Computed values

## Ga2O3(010) (β phase, bare surface), ligand transfer O* + SOCl2 → O-SOCl* + Cl*, which hands Cl to a top Ga atom (originally bonded to 3 O), surface unit cell of 1.37 nm²
r2SCAN+rVV10 results
remark: the surface is metastable, as it has a lower form
chlorine-gallium distance in the transition-state geometry, for the bond that forms: 3.50 angstrom
sulfur-oxygen distance in the transition-state geometry, for the bond that forms: 1.86 angstrom
sulfur-chlorine distance in the transition-state geometry, for the bond that breaks: 2.43 angstrom
ν_imag of the transition state (lower bound): 65 1/cm